DFT results

## NaCl-type neptunium phosphide(100)
RPBE results
adsorption energy of CO by RPBE: -0.68 eV